Relaxed structures from a DFT study of an O vacancy near the interface of ZrO2/SiO2 on Si(001)

They can include metastable forms and reference structures, such as a clean host or a free molecule. Learned potentials proposed many of the starting structures, and made any amorphous part.

A periodic cell (H4O129Si122Zr33, charge +1, net moment 1 μB), relaxed in HSE06:
288
Lattice="10.8885 0 0 0 10.8885 0 1.0815 -0.3679 38.1182" pbc="T T T"
O 2.882 2.712 0.164
O 8.333 8.097 0.211
Si 4.062 3.831 0.308
Si 9.473 9.255 0.288
Si 2.026 7.058 0.357
Si 1.628 1.713 0.463
Si 7.201 6.981 0.547
Si 4.122 9.383 0.451
Si 7.545 1.796 0.599
Si 9.203 3.569 0.663
Si 0.265 8.139 1.553
Si 2.848 0.038 1.657
Si 8.499 0.006 1.739
Si 5.696 2.763 1.678
Si 3.042 5.461 1.707
Si 8.319 5.383 1.827
Si 5.641 8.198 1.79
Si 0.129 2.75 1.889
Si 4.293 1.37 3.009
Si 9.803 6.791 3.017
Si 1.541 9.518 3.026
Si 1.584 4.16 3.085
Si 4.346 6.789 3.147
Si 7.05 9.573 3.083
Si 9.801 1.28 3.22
Si 6.94 4.094 3.183
Si 5.646 0.024 4.418
Si 2.946 2.738 4.397
Si 2.922 8.177 4.41
Si 8.421 8.161 4.393
Si 8.364 2.697 4.46
Si 0.231 5.484 4.459
Si 0.269 10.824 4.522
Si 5.652 5.455 4.555
Si 1.62 1.368 5.807
Si 6.996 1.361 5.811
Si 4.263 4.074 5.83
Si 9.747 4.085 5.793
Si 1.578 6.839 5.809
Si 7.068 6.829 5.822
Si 4.296 9.534 5.786
Si 9.746 9.49 5.825
Si 8.373 -0.008 7.141
Si 2.962 0.012 7.18
Si 0.225 2.722 7.152
Si 5.648 2.724 7.166
Si 8.404 5.442 7.181
Si 2.92 5.466 7.16
Si 0.216 8.152 7.19
Si 5.673 8.183 7.159
Si 4.323 1.373 8.549
Si 9.727 1.357 8.5
Si 1.57 4.109 8.515
Si 7.01 4.079 8.522
Si 4.303 6.805 8.516
Si 1.58 9.525 8.522
Si 7.036 9.541 8.528
Si 9.752 6.8 8.561
Si 5.701 0.018 9.893
Si 11.065 -0.026 9.852
Si 8.356 2.703 9.876
Si 2.961 2.779 9.861
Si 5.656 5.441 9.884
Si 11.106 5.436 9.909
Si 2.96 8.177 9.881
Si 8.374 8.171 9.901
Si 1.567 1.376 11.098
Si 9.691 4.081 11.222
Si 1.592 6.817 11.241
Si 6.993 6.812 11.246
Si 4.361 9.531 11.226
Si 7.033 1.354 11.311
Si 4.323 4.101 11.296
Si 9.713 9.533 11.29
Si 2.973 0.084 12.427
Si 11.064 2.65 12.458
Si 2.972 5.513 12.63
Si 8.344 5.461 12.599
Si 11.114 8.169 12.601
Si 8.335 -0.044 12.72
Si 5.681 2.725 12.681
Si 5.685 8.174 12.659
Si 1.533 4.039 13.733
Si 1.673 9.603 13.769
Si 4.282 1.311 13.957
Si 9.785 1.322 13.955
Si 7.016 4.121 14.05
Si 9.733 6.816 13.959
Si 4.259 6.914 14.079
Si 7.007 9.475 14.178
Si 2.623 2.515 15.091
Si 10.934 5.176 15.09
Si 0.563 0.183 15.182
Si 8.725 2.969 15.215
Si 3.283 8.773 15.243
Si 5.86 5.763 15.344
Si 5.098 10.395 15.256
Si 8.242 7.846 15.494
O 1.569 1.388 15.627
O 9.841 4.082 15.7
O 7.064 6.765 15.798
H 0.826 5.795 16.184
O 3.035 3.327 16.441
O 8.168 2.21 16.555
O 11.207 10.254 16.589
H 5.375 -0.067 16.658
O 2.499 8.663 16.717
O 5.138 5.397 16.762
O 8.904 8.102 16.991
Si 1.29 9.37 17.555
Si 7.864 2.73 18.05
Si 2.576 3.394 17.985
O 6.467 3.541 17.979
O 10.038 5.939 18.045
O 1.062 4.004 18.13
Si 5.307 4.645 18.167
Si 9.79 7.528 18.23
O 11.227 8.266 18.257
O 9.216 3.503 18.54
O 2.639 1.919 18.618
O 3.817 4.212 18.666
Si 10.495 4.516 18.679
O 1.962 10.269 18.727
O 7.499 1.518 19.032
O 5.913 5.567 19.361
Si 2.041 0.767 19.552
O 9.029 7.764 19.68
O 11.426 1.254 19.952
O 6.638 10.12 20.048
Si 7.524 0.578 20.324
O 10.696 4.745 20.265
O 9.103 0.253 20.569
O 2.91 0.605 20.909
Si 6.335 5.197 20.876
Si 10.383 1.031 21.135
O 7.787 4.574 21.187
Si 9.183 8 21.277
Zr 5.958 8.817 21.337
O 5.253 4.16 21.529
O 6.303 6.661 21.592
O 7.04 1.246 21.711
O 10.333 8.971 21.691
O 3.235 5.772 21.782
Zr 9.698 4.476 21.867
O 10.016 2.414 21.969
O 4.126 8.25 22.022
O 9.312 6.6 22.147
O 7.818 8.56 22.067
O 2.815 3.173 22.254
Si 3.869 4.378 22.295
O 1.53 7.702 22.253
O 11.067 0.304 22.421
Si 2.994 7.194 22.486
O 5.398 10.271 22.653
Zr 3.094 1.055 22.815
O 11.247 4.802 23.244
Zr 0.674 9.245 23.204
Zr 7.54 6.625 23.387
O 2.574 9.982 23.375
Zr 6.556 0.877 23.596
O 4.849 1.937 23.67
O 1.581 1.84 23.846
Zr 10.41 1.567 24.042
O 3.834 4.59 23.956
O 8.817 4.887 24.03
O 6.431 5.017 23.97
O 8.386 2.019 24.108
O 3.307 7.205 24.156
O 5.857 7.605 24.173
Zr 4.424 9.203 24.21
Zr 1.821 3.849 24.265
Zr 10.384 6.048 24.807
O 11.425 7.855 24.771
O 10.609 10.642 24.847
O 8.674 7.457 24.863
O 6.188 10.179 24.991
Zr 7.486 3.638 25.15
Zr 5.004 5.94 25.126
O 3.677 0.343 25.208
O 10.974 3.078 25.377
O 6.546 1.703 25.632
O 1.334 5.503 25.556
Zr 4.505 2.206 25.814
O 2.685 3.043 26.027
O 5.558 4.026 26.11
Zr 2.102 7.335 26.112
O 3.681 8.774 26.124
O 6.661 6.287 26.488
O 8.55 9.802 26.613
O 9.738 6.015 26.692
O 3.707 6.054 26.655
Zr 6.763 -0.2 26.858
Zr 8.26 7.614 26.861
Zr 10.481 10.412 26.889
O 1.441 0.793 27.021
O 1.268 9.148 26.988
Zr 3.01 10.482 27.011
O 7.96 3.762 27.06
O 9.91 1.457 27.182
Zr 0.924 2.736 27.264
O 4.692 0.908 27.481
O 6.448 8.869 27.715
O 9.963 8.015 28.045
Zr 6.483 4.927 28.052
O 1.81 6.862 28.186
O 7.224 1.145 28.349
O 10.371 3.933 28.335
Zr 8.859 2.504 28.518
O 2.229 3.809 28.489
Zr 3.32 5.516 28.637
O 4.902 3.684 28.701
O 8.027 6.207 28.685
Zr 9.95 5.909 28.825
O 5.169 6.417 28.981
O 2.796 9.646 28.99
O 10.63 10.357 29.027
Zr 0.826 8.546 29.088
Zr 5.577 1.875 29.391
Zr 5.68 8.363 29.523
O 0.926 1.899 29.551
O 7.333 3.502 29.598
O 5.314 10.444 29.877
O 3.695 1.496 30.073
O 10.899 7.087 30.242
O 9.29 1.88 30.42
Zr 2.354 3 30.365
O 2.856 5.249 30.563
O 7.254 8.245 30.586
Zr 10.881 0.509 30.719
Zr 3.487 10.336 30.695
O 9.664 4.686 30.99
O 1.018 9.365 31.029
O 4.285 8.399 31.103
O 5.939 2.384 31.452
Zr 8.025 3.286 31.561
O 1.915 0.851 31.816
O 1.18 3.742 31.926
Si 7.57 8.463 32.141
O 3.649 3.401 32.156
Si 10.742 4.638 32.187
O 7.097 4.947 32.256
Zr 10.923 8.037 32.265
O 9.83 -0.149 32.351
O 9.005 7.848 32.427
O 7.346 10 32.55
O 11.485 6.04 32.625
Si 4.892 2.522 32.687
Zr 2.772 5.169 32.66
O 8.028 1.743 32.792
O 3.13 9.792 32.902
O 6.438 7.592 33.001
Si 8.432 0.22 33.095
O 4.223 1.083 33.056
Si 2.71 0.449 33.196
O 4.761 5.909 33.182
Zr 4.213 8.021 33.174
Si 6.414 5.907 33.316
O 9.939 3.812 33.359
O 5.461 3.251 34.027
O 11.146 8.684 34.108
O 1.911 0.778 34.52
O 2.368 5.173 34.572
O 8.34 0.074 34.715
O 7.216 5.813 34.714
O 3.273 7.579 34.844
Si 10.071 3.5 34.994
O 11.575 2.904 35.345
O 8.869 2.515 35.391
O 9.219 7.467 35.434
O 3.536 2.482 35.52
Si 5.161 2.744 35.574
O 9.645 4.924 35.626
Si 2.364 6.427 35.594
Si 10.713 8.127 35.566
Si 7.902 1.255 35.739
O 6.283 1.549 35.682
Si 1.995 1.932 35.676
Si 8.477 6.058 35.734
O 11.759 6.946 35.897
O 5.475 3.752 36.809
O 10.805 9.202 36.796
O 2.878 5.933 37.04
O 1.916 1.221 37.121
O 8.245 0.814 37.235
O 7.808 6.035 37.202
H 10.763 3.602 37.444
H 5.865 9.602 37.371
O 4.129 7.891 38.043

A periodic cell (H4O129Si122Zr33), relaxed in HSE06:
288
Lattice="10.8885 0 0 0 10.8885 0 1.0815 -0.3679 38.1182" pbc="T T T"
O 2.869 2.709 0.181
O 8.328 8.103 0.242
Si 4.05 3.83 0.295
Si 9.468 9.259 0.294
Si 1.612 1.709 0.446
Si 2.011 7.048 0.371
Si 7.202 6.972 0.536
Si 4.114 9.379 0.452
Si 7.537 1.795 0.597
Si 9.197 3.569 0.659
Si 0.256 8.139 1.563
Si 2.838 0.038 1.651
Si 8.492 0.008 1.744
Si 5.687 2.765 1.673
Si 3.037 5.453 1.714
Si 8.314 5.38 1.83
Si 5.638 8.19 1.784
Si 0.12 2.744 1.884
Si 4.285 1.368 3.004
Si 9.796 6.789 3.021
Si 1.536 9.518 3.028
Si 1.578 4.152 3.085
Si 4.342 6.785 3.147
Si 7.043 9.567 3.08
Si 9.794 1.28 3.222
Si 6.932 4.091 3.183
Si 5.638 0.02 4.414
Si 2.94 2.733 4.398
Si 2.919 8.175 4.409
Si 8.415 8.158 4.395
Si 8.358 2.695 4.462
Si 0.226 5.479 4.458
Si 0.264 10.823 4.523
Si 5.648 5.454 4.556
Si 1.615 1.365 5.81
Si 6.989 1.356 5.809
Si 4.257 4.071 5.83
Si 9.742 4.082 5.794
Si 1.574 6.835 5.807
Si 7.063 6.826 5.825
Si 4.291 9.531 5.786
Si 9.741 9.488 5.826
Si 8.368 -0.011 7.141
Si 2.958 0.009 7.182
Si 0.221 2.72 7.154
Si 5.643 2.721 7.165
Si 8.399 5.44 7.184
Si 2.915 5.463 7.16
Si 0.212 8.148 7.19
Si 5.668 8.181 7.16
Si 9.722 1.354 8.501
Si 1.565 4.106 8.517
Si 7.006 4.075 8.523
Si 4.299 6.802 8.517
Si 1.576 9.521 8.523
Si 7.032 9.538 8.53
Si 4.319 1.37 8.55
Si 9.748 6.798 8.563
Si 5.698 0.016 9.895
Si 11.061 -0.029 9.853
Si 8.353 2.7 9.878
Si 2.958 2.776 9.863
Si 5.653 5.438 9.885
Si 11.102 5.434 9.911
Si 2.956 8.174 9.883
Si 8.371 8.168 9.903
Si 1.563 1.373 11.1
Si 9.687 4.078 11.225
Si 1.589 6.814 11.243
Si 6.99 6.808 11.249
Si 4.358 9.528 11.228
Si 7.03 1.352 11.314
Si 4.32 4.099 11.298
Si 9.71 9.53 11.291
Si 2.97 0.081 12.429
Si 11.062 2.647 12.462
Si 2.97 5.511 12.632
Si 8.34 5.456 12.603
Si 11.112 8.166 12.603
Si 8.332 -0.047 12.722
Si 5.679 2.724 12.684
Si 5.683 8.172 12.661
Si 1.532 4.037 13.736
Si 1.671 9.601 13.771
Si 4.279 1.309 13.959
Si 9.782 1.319 13.958
Si 9.732 6.812 13.959
Si 7.012 4.117 14.057
Si 4.258 6.913 14.083
Si 7.006 9.471 14.18
Si 2.623 2.515 15.098
Si 10.933 5.174 15.092
Si 0.56 0.18 15.186
Si 8.722 2.962 15.222
Si 3.281 8.773 15.246
Si 5.098 10.393 15.256
Si 5.856 5.761 15.351
Si 8.245 7.843 15.497
O 1.566 1.387 15.622
O 9.839 4.079 15.691
O 7.065 6.762 15.792
H 0.826 5.794 16.184
O 3.034 3.323 16.446
O 8.173 2.2 16.56
O 11.209 10.252 16.59
H 5.376 -0.068 16.657
O 2.499 8.666 16.717
O 5.131 5.405 16.766
O 8.911 8.097 16.986
Si 1.293 9.373 17.565
Si 2.578 3.391 17.995
O 6.475 3.552 17.953
O 10.043 5.937 18.041
Si 7.865 2.732 18.057
O 1.066 4.005 18.128
Si 5.313 4.65 18.173
Si 9.792 7.525 18.236
O 11.23 8.264 18.253
O 9.223 3.503 18.531
O 2.643 1.914 18.62
O 3.823 4.209 18.665
Si 10.5 4.518 18.692
O 1.968 10.273 18.727
O 7.482 1.527 19.037
O 5.926 5.569 19.358
Si 2.051 0.766 19.571
O 9.025 7.77 19.672
O 11.436 1.253 19.959
O 6.639 10.121 20.046
Si 7.526 0.578 20.329
O 10.703 4.749 20.269
O 9.11 0.263 20.541
O 2.925 0.601 20.916
Si 6.358 5.207 20.878
Si 10.383 1.034 21.139
O 7.806 4.567 21.163
Si 9.191 8.008 21.273
Zr 5.967 8.83 21.362
O 5.269 4.174 21.523
O 6.337 6.676 21.581
O 7.056 1.24 21.717
O 10.361 8.966 21.659
O 3.246 5.775 21.77
Zr 9.707 4.479 21.887
O 10.022 2.422 21.961
O 4.131 8.251 21.981
O 9.312 6.606 22.131
O 7.84 8.585 22.072
O 2.842 3.17 22.249
O 1.54 7.7 22.247
Si 3.884 4.384 22.293
O 11.045 0.297 22.424
Si 3.006 7.2 22.476
O 5.383 10.293 22.659
Zr 3.126 1.051 22.836
O 11.265 4.807 23.239
Zr 0.679 9.241 23.204
Zr 7.562 6.647 23.402
O 2.574 9.976 23.366
Zr 6.572 0.88 23.614
O 4.873 1.956 23.673
O 1.592 1.834 23.827
O 3.845 4.606 23.947
O 8.837 4.894 24.02
O 6.452 5.035 23.951
Zr 10.422 1.565 24.056
O 8.4 2.024 24.1
O 3.329 7.22 24.142
O 5.871 7.628 24.152
Zr 4.427 9.218 24.223
Zr 1.837 3.846 24.265
Zr 10.403 6.043 24.827
O 11.441 7.848 24.766
O 10.619 10.638 24.841
O 8.7 7.461 24.871
O 6.212 10.181 24.989
Zr 7.495 3.643 25.147
Zr 5.021 5.95 25.116
O 3.698 0.338 25.178
O 10.994 3.084 25.369
O 6.566 1.706 25.631
O 1.36 5.501 25.555
Zr 4.525 2.21 25.822
O 2.704 3.036 26.008
O 5.572 4.03 26.077
Zr 2.123 7.333 26.12
O 3.697 8.781 26.127
O 6.685 6.283 26.467
O 3.734 6.057 26.641
O 8.573 9.791 26.62
O 9.761 6.014 26.703
Zr 6.78 -0.217 26.871
Zr 8.281 7.607 26.881
Zr 10.497 10.427 26.899
O 1.454 0.796 26.989
O 7.975 3.767 27.047
O 1.273 9.146 26.983
Zr 3.014 10.484 27.017
O 9.919 1.47 27.164
Zr 0.941 2.739 27.281
O 4.701 0.899 27.46
O 6.474 8.851 27.706
Zr 6.494 4.928 28.047
O 9.969 7.986 28.088
O 1.858 6.883 28.177
O 7.245 1.147 28.326
O 10.381 3.94 28.333
Zr 8.874 2.506 28.522
O 2.252 3.802 28.462
Zr 3.343 5.51 28.646
O 4.918 3.682 28.654
O 8.031 6.205 28.683
Zr 9.959 5.901 28.863
O 5.199 6.412 28.983
O 2.789 9.69 28.986
O 10.629 10.358 29.005
Zr 0.835 8.544 29.097
Zr 5.591 1.876 29.38
O 0.925 1.903 29.511
Zr 5.738 8.36 29.548
O 7.328 3.494 29.581
O 5.361 10.473 29.829
O 3.714 1.511 30.053
O 10.986 7.038 30.244
O 9.28 1.879 30.417
Zr 2.358 3.013 30.373
O 2.846 5.195 30.53
O 7.342 8.266 30.562
Zr 10.896 0.515 30.716
Zr 3.542 10.349 30.683
O 9.629 4.68 30.971
O 0.98 9.382 31.013
O 4.344 8.452 31.064
O 5.931 2.386 31.434
Zr 7.997 3.268 31.566
O 1.913 0.879 31.782
O 1.137 3.711 31.887
O 3.647 3.428 32.139
Si 7.656 8.435 32.132
Si 10.706 4.592 32.168
O 7.088 4.914 32.273
Zr 11.064 7.986 32.294
O 9.884 -0.029 32.392
O 9.114 7.854 32.394
O 7.433 9.974 32.547
Si 4.867 2.534 32.663
Zr 2.722 5.24 32.678
O 11.423 5.969 32.671
O 7.974 1.739 32.813
O 6.499 7.562 32.937
O 3.079 9.79 32.858
O 4.208 1.081 33.02
Si 8.455 0.235 33.104
Si 2.694 0.448 33.162
O 4.768 5.91 33.21
Zr 4.101 7.969 33.164
O 9.897 3.752 33.334
Si 6.413 5.921 33.305
O 5.452 3.225 34.02
O 11.158 8.714 34.13
O 1.907 0.781 34.498
O 2.373 5.192 34.607
O 8.349 0.082 34.729
O 7.229 5.817 34.708
Si 10.054 3.488 34.971
O 3.328 7.623 34.961
O 11.556 2.892 35.337
O 8.851 2.528 35.426
O 3.527 2.473 35.529
O 9.234 7.475 35.454
Si 5.15 2.736 35.559
O 9.662 4.927 35.591
Si 2.389 6.455 35.612
Si 10.728 8.141 35.572
Si 7.891 1.256 35.742
O 6.272 1.545 35.706
Si 1.984 1.928 35.652
Si 8.491 6.06 35.711
O 11.78 6.976 35.933
O 5.458 3.748 36.805
O 10.795 9.217 36.815
O 1.902 1.222 37.109
O 2.857 5.915 37.075
O 8.233 0.807 37.245
O 7.836 6.018 37.194
H 10.761 3.612 37.447
H 5.853 9.593 37.371
O 4.117 7.882 38.08

A periodic cell (H4O129Si122Zr33, charge +2), relaxed in HSE06:
288
Lattice="10.8885 0 0 0 10.8885 0 1.0815 -0.3679 38.1182" pbc="T T T"
O 2.879 2.72 0.183
O 8.331 8.103 0.227
Si 4.063 3.836 0.3
Si 2.03 7.064 0.336
Si 9.472 9.257 0.275
Si 4.126 9.392 0.443
Si 1.625 1.718 0.458
Si 7.199 6.982 0.539
Si 7.545 1.799 0.585
Si 9.205 3.574 0.654
Si 0.267 8.141 1.546
Si 2.85 0.043 1.655
Si 8.499 0.011 1.732
Si 5.698 2.766 1.676
Si 3.04 5.468 1.701
Si 8.32 5.385 1.825
Si 5.64 8.203 1.788
Si 0.125 2.755 1.89
Si 4.294 1.374 3.002
Si 9.805 6.794 3.006
Si 1.54 9.521 3.017
Si 1.585 4.165 3.075
Si 4.343 6.794 3.139
Si 7.051 9.577 3.073
Si 9.798 1.283 3.213
Si 6.94 4.097 3.178
Si 5.647 0.028 4.416
Si 2.946 2.742 4.395
Si 2.921 8.181 4.41
Si 8.422 8.163 4.389
Si 8.363 2.7 4.462
Si 0.229 5.487 4.456
Si 0.268 10.825 4.519
Si 5.649 5.459 4.552
Si 1.618 1.371 5.799
Si 6.995 1.362 5.807
Si 4.262 4.077 5.825
Si 9.747 4.088 5.787
Si 1.577 6.84 5.803
Si 7.067 6.831 5.813
Si 4.296 9.538 5.779
Si 9.746 9.492 5.819
Si 8.373 -0.008 7.143
Si 2.962 0.015 7.18
Si 0.225 2.724 7.153
Si 5.647 2.727 7.168
Si 8.402 5.445 7.182
Si 2.919 5.467 7.162
Si 0.215 8.153 7.192
Si 5.672 8.185 7.159
Si 4.321 1.375 8.545
Si 9.726 1.359 8.496
Si 1.569 4.11 8.512
Si 7.009 4.081 8.519
Si 4.304 6.807 8.511
Si 1.58 9.527 8.517
Si 7.034 9.541 8.524
Si 9.749 6.802 8.557
Si 5.699 0.019 9.898
Si 11.063 -0.025 9.856
Si 8.355 2.704 9.883
Si 2.96 2.78 9.866
Si 5.655 5.442 9.889
Si 11.104 5.438 9.912
Si 2.959 8.179 9.885
Si 8.372 8.171 9.907
Si 1.567 1.374 11.097
Si 9.689 4.084 11.221
Si 1.591 6.818 11.239
Si 6.992 6.812 11.248
Si 4.361 9.529 11.225
Si 7.031 1.354 11.312
Si 4.322 4.102 11.297
Si 9.71 9.533 11.289
Si 2.971 0.083 12.437
Si 11.064 2.65 12.467
Si 2.97 5.514 12.634
Si 8.342 5.458 12.612
Si 11.111 8.167 12.607
Si 8.332 -0.046 12.726
Si 5.68 2.726 12.689
Si 5.685 8.175 12.669
Si 1.532 4.043 13.733
Si 1.672 9.598 13.769
Si 4.282 1.31 13.961
Si 9.784 1.318 13.953
Si 9.733 6.815 13.962
Si 7.013 4.118 14.058
Si 4.254 6.917 14.08
Si 7.006 9.476 14.184
Si 2.62 2.52 15.101
Si 10.936 5.176 15.102
Si 0.561 0.178 15.193
Si 8.725 2.96 15.229
Si 3.28 8.775 15.256
Si 5.099 10.399 15.267
Si 5.853 5.764 15.358
Si 8.245 7.845 15.507
O 1.565 1.388 15.616
O 9.842 4.077 15.69
O 7.063 6.764 15.787
H 0.83 5.795 16.192
O 3.029 3.33 16.444
O 8.176 2.195 16.561
O 11.209 10.248 16.59
H 5.382 -0.061 16.666
O 2.495 8.661 16.72
O 5.123 5.412 16.768
O 8.906 8.098 16.995
Si 1.289 9.367 17.57
O 6.473 3.555 17.936
Si 2.574 3.391 17.995
O 10.039 5.934 18.037
Si 7.86 2.732 18.055
O 1.061 4.003 18.13
Si 5.308 4.646 18.171
Si 9.789 7.52 18.241
O 11.224 8.261 18.259
O 9.216 3.502 18.533
O 2.638 1.911 18.612
O 3.82 4.205 18.666
Si 10.495 4.515 18.689
O 1.963 10.269 18.73
O 7.469 1.535 19.042
O 5.921 5.559 19.361
Si 2.044 0.767 19.563
O 9.022 7.755 19.681
O 11.43 1.255 19.956
O 6.635 10.12 20.044
Si 7.519 0.578 20.326
O 10.694 4.748 20.268
O 9.103 0.261 20.542
O 2.916 0.604 20.912
Si 6.339 5.197 20.882
Si 10.377 1.031 21.133
O 7.79 4.57 21.183
Si 9.182 7.999 21.28
Zr 5.958 8.821 21.343
O 5.255 4.16 21.529
O 6.308 6.663 21.59
O 7.048 1.237 21.719
O 10.339 8.968 21.674
O 3.236 5.769 21.78
Zr 9.696 4.474 21.877
O 10.012 2.414 21.965
O 4.126 8.248 22.019
O 9.31 6.6 22.149
O 7.82 8.566 22.068
O 1.531 7.7 22.249
O 2.82 3.169 22.256
Si 3.872 4.376 22.298
O 11.049 0.298 22.42
Si 2.994 7.191 22.485
O 5.39 10.276 22.656
Zr 3.102 1.052 22.824
O 11.248 4.8 23.244
Zr 0.673 9.241 23.199
Zr 7.539 6.628 23.392
O 2.569 9.98 23.373
Zr 6.558 0.874 23.605
O 4.854 1.941 23.678
O 1.579 1.835 23.84
Zr 10.408 1.563 24.042
O 3.834 4.591 23.957
O 8.818 4.885 24.028
O 6.431 5.018 23.971
O 8.385 2.019 24.11
O 3.306 7.204 24.154
O 5.856 7.606 24.172
Zr 4.42 9.201 24.211
Zr 1.822 3.845 24.264
Zr 10.385 6.045 24.808
O 11.424 7.852 24.767
O 10.609 10.639 24.849
O 8.674 7.456 24.866
O 6.187 10.175 24.993
Zr 5.003 5.94 25.127
O 3.677 0.342 25.205
Zr 7.486 3.637 25.151
O 10.975 3.075 25.376
O 6.549 1.699 25.64
O 1.334 5.499 25.555
Zr 4.508 2.206 25.82
O 2.684 3.038 26.025
O 5.557 4.025 26.112
Zr 2.1 7.332 26.108
O 3.68 8.771 26.122
O 6.66 6.285 26.49
O 8.548 9.798 26.616
O 9.738 6.012 26.693
O 3.706 6.053 26.657
Zr 6.762 -0.202 26.86
Zr 8.26 7.612 26.863
Zr 10.48 10.408 26.888
O 1.441 0.789 27.025
O 1.267 9.145 26.987
Zr 3.01 10.48 27.008
O 7.959 3.76 27.061
O 9.909 1.454 27.183
Zr 0.923 2.733 27.259
O 4.692 0.901 27.484
O 6.447 8.864 27.721
O 9.964 8.012 28.044
Zr 6.482 4.925 28.053
O 1.801 6.854 28.183
O 10.371 3.929 28.337
O 7.222 1.14 28.355
Zr 8.858 2.502 28.514
O 2.23 3.805 28.487
Zr 3.315 5.515 28.633
O 4.901 3.675 28.703
O 8.028 6.202 28.686
Zr 9.953 5.907 28.821
O 5.164 6.412 28.984
O 2.805 9.627 28.984
O 10.632 10.352 29.031
Zr 0.83 8.543 29.084
Zr 5.575 1.871 29.391
Zr 5.675 8.359 29.52
O 0.928 1.895 29.553
O 7.332 3.5 29.599
O 5.304 10.428 29.889
O 3.694 1.485 30.075
O 10.898 7.091 30.244
O 9.29 1.879 30.421
Zr 2.356 2.995 30.359
O 2.849 5.252 30.564
O 7.247 8.235 30.587
Zr 10.88 0.51 30.717
Zr 3.472 10.329 30.693
O 9.666 4.682 30.994
O 1.039 9.364 31.028
O 4.276 8.382 31.124
O 5.945 2.379 31.455
Zr 8.027 3.285 31.555
O 1.921 0.849 31.821
O 1.184 3.734 31.928
O 3.657 3.403 32.147
Si 7.58 8.465 32.135
Si 10.748 4.634 32.186
O 7.095 4.948 32.255
Zr 10.933 8.034 32.252
O 9.836 -0.15 32.353
O 9.014 7.851 32.424
O 7.351 10.002 32.543
O 11.495 6.036 32.623
Si 4.898 2.527 32.687
Zr 2.771 5.159 32.651
O 8.035 1.747 32.798
O 3.15 9.8 32.915
O 6.45 7.6 33.011
Si 8.436 0.222 33.09
O 4.226 1.098 33.08
Si 2.718 0.456 33.201
O 4.757 5.929 33.173
Zr 4.25 8.051 33.174
Si 6.412 5.91 33.311
O 9.946 3.815 33.365
O 5.458 3.267 34.028
O 11.15 8.679 34.104
O 1.913 0.783 34.525
O 2.365 5.156 34.57
O 8.338 0.072 34.713
O 7.209 5.811 34.715
O 3.254 7.57 34.806
Si 10.072 3.502 34.994
O 8.875 2.514 35.4
O 11.574 2.907 35.358
O 9.217 7.466 35.438
O 3.537 2.488 35.535
Si 5.161 2.749 35.567
O 9.639 4.921 35.635
Si 2.357 6.421 35.572
Si 10.715 8.121 35.554
Si 7.901 1.256 35.73
O 6.283 1.556 35.681
Si 1.995 1.937 35.674
Si 8.473 6.056 35.727
O 11.758 6.94 35.901
O 5.476 3.754 36.811
O 10.804 9.197 36.79
O 2.89 5.943 37.023
O 1.915 1.225 37.124
O 8.236 0.812 37.233
O 7.804 6.039 37.2
H 10.78 3.619 37.447
H 5.872 9.615 37.368
O 4.133 7.901 38.042
